Compound  Space group  System  Functional  Directionally averaged lattice contribution to the thermal conductivity at 300 K (MLFF + BTE) [W/(m·K)]  κ_ph at 300 K along the most thermally conductive direction, from the BTE using a machine learning potential (MLP) [W/(m·K)]  MLIP-BTE phonon thermal conductivity at 300 K, minimised over all directions [W/(m·K)]  κ_ph anisotropy ratio (max/min, 300 K, MLFF + BTE)  Direction-averaged LTC in the isotopically pure limit at 300 K (MLP-based phonon BTE) [W/(m·K)]  Mean relative phonon linewidth at 300 K (BTE, machine-learning potential) [%]  expt.
K5CaGePO8  P21  temperature: 300  Boltzmann equation in PET-MAD, on a structure that the potential relaxed and DFT didn't  0.77  0.93  0.64  1.44  0.77  6.76  -
GaBaSiH  P3m1, #156  temperature: 300  Boltzmann equation in PET-MAD, on a structure that the potential relaxed and DFT didn't  8.82  9.55  7.37  1.30  8.96  1.00  -
MgB2C2  Pbcn, #60  temperature: 300  Boltzmann equation in PET-MAD, on a structure that the potential relaxed and DFT didn't  30.97  41.77  10.86  3.85  35.18  0.83  -
BaSnGe  P3m1  temperature: 300  Boltzmann equation in PET-MAD, on a structure that the potential relaxed and DFT didn't  4.54  4.73  4.16  1.14  4.60  1.62  -
PbY4Si3O13  P63  temperature: 300  Boltzmann equation in PET-MAD, on a structure that the potential relaxed and DFT didn't  1.20  1.51  1.04  1.46  1.20  4.30  -
ScSiO2N  C2/m  temperature: 300, grain: 20  Boltzmann equation in PET-MAD, on a structure that the potential relaxed and DFT didn't  18.91  27.44  9.29  2.95  18.98  0.93  -
KCuF3  I4/mcm  temperature: 300  Boltzmann equation in PET-MAD, on a structure that the potential relaxed and DFT didn't  2.88  3.30  2.67  1.24  2.88  5.53  -
W3Zn2O8  P213, #198  temperature: 300, grain: 50  Boltzmann equation in PET-MAD, on a structure that the potential relaxed and DFT didn't  7.12  7.12  7.12  1.00  7.16  1.17  -
MgZnS2  R3m  temperature: 300  Boltzmann equation in PET-MAD, on a structure that the potential relaxed and DFT didn't  18.43  19.80  15.69  1.26  19.37  0.99  -
TiGe7O16  Cmmm, #65  temperature: 300  Boltzmann equation in PET-MAD, on a structure that the potential relaxed and DFT didn't  27.28  31.88  24.56  1.30  28.20  1.10  -
YOF  C2/c  temperature: 300  Boltzmann equation in PET-MAD, on a structure that the potential relaxed and DFT didn't  2.64  2.75  2.53  1.09  2.64  3.01  -
AgCu2In3Se2S4  P-4m2  temperature: 300  Boltzmann equation in PET-MAD, on a structure that the potential relaxed and DFT didn't  1.97  2.35  1.19  1.98  1.98  3.80  -
TlPb2Ni2V3O12  I41/acd  temperature: 300  Boltzmann equation in PET-OMat, on a structure that the potential relaxed and DFT didn't  0.93  1.02  0.74  1.38  0.93  5.30  -
HfPtSi  F-43m  temperature: 300  Boltzmann equation in PET-MAD, on a structure that the potential relaxed and DFT didn't  29.14  29.14  29.14  1.00  30.36  0.18  -
Be3GePN5  P1, #1  temperature: 300  Boltzmann equation in PET-MAD, on a structure that the potential relaxed and DFT didn't  62.80  68.88  55.37  1.24  68.93  0.26  -
LaCa2SbO6  P21, #4  temperature: 300  Boltzmann equation in PET-MAD, on a structure that the potential relaxed and DFT didn't  2.24  2.33  2.19  1.06  2.25  3.03  -
Zn2CaN2  P-3m1, #164  temperature: 300  Boltzmann equation in PET-MAD, on a structure that the potential relaxed and DFT didn't  9.92  10.59  8.59  1.23  10.26  2.57  -
Sm6MoO12  R-3  temperature: 300  Boltzmann equation in PET-OMat, on a structure that the potential relaxed and DFT didn't  2.87  3.08  2.76  1.12  2.88  3.22  -
VMg2N3  Imm2, #44  temperature: 300  Boltzmann equation in PET-MAD, on a structure that the potential relaxed and DFT didn't  57.63  71.14  49.98  1.42  60.66  0.47  -
Be2Mg3Te2Se3  R3m, #160  temperature: 300  Boltzmann equation in PET-MAD, on a structure that the potential relaxed and DFT didn't  18.69  22.11  11.85  1.87  20.83  0.65  -
NiPtO3  R-3  temperature: 300, grain: 50  Boltzmann equation in PET-OMat, on a structure that the potential relaxed and DFT didn't  20.55  23.79  14.07  1.69  20.79  0.89  -
AlBe2AgO4  P-3m1, #164  temperature: 300  Boltzmann equation in PET-MAD, on a structure that the potential relaxed and DFT didn't  65.51  87.11  22.31  3.90  67.70  0.50  -
Y3Sc2Ga3O12  Ia-3d  temperature: 300  Boltzmann equation in PET-MAD, on a structure that the potential relaxed and DFT didn't  6.70  6.70  6.70  1.00  6.71  1.70  thermal conductivity 8.3 W/(m K) (garnet, single crystal, 300 K, undoped)
SrCsSbO3  P3, #143  temperature: 300  Boltzmann equation in PET-MAD, on a structure that the potential relaxed and DFT didn't  1.39  1.74  0.68  2.56  1.39  3.88  -
MgNd3PbSb3O14  R-3m, #166  temperature: 300  Boltzmann equation in PET-OMat, on a structure that the potential relaxed and DFT didn't  2.01  2.06  1.92  1.07  2.02  3.70  -
LuBN2  R-3c  temperature: 300  Boltzmann equation in PET-MAD, on a structure that the potential relaxed and DFT didn't  4.68  5.43  4.30  1.26  4.73  1.61  -
Ga3ZnIrOs  C2, #5  temperature: 300  Boltzmann equation in PET-MAD, on a structure that the potential relaxed and DFT didn't  4.33  4.78  3.48  1.37  4.36  1.60  -
Be6SiS8  P-42m, #111  temperature: 300  Boltzmann equation in PET-MAD, on a structure that the potential relaxed and DFT didn't  54.55  56.70  53.47  1.06  57.02  0.36  -
Mg2TeSe  P-4m2, #115  temperature: 300  Boltzmann equation in PET-MAD, on a structure that the potential relaxed and DFT didn't  14.50  15.07  13.37  1.13  15.50  0.61  -
La2GeBr2  R-3m  temperature: 300  Boltzmann equation in PET-MAD, on a structure that the potential relaxed and DFT didn't  2.57  3.72  0.27  13.87  2.59  1.40  -
Sn2HfO6  P42/mnm, #136  temperature: 300  Boltzmann equation in PET-MAD, on a structure that the potential relaxed and DFT didn't  25.44  26.79  24.77  1.08  26.13  0.89  -
KGeB3  Pnnm, #58  temperature: 300  Boltzmann equation in PET-MAD, on a structure that the potential relaxed and DFT didn't  10.83  12.24  9.93  1.23  11.45  0.75  -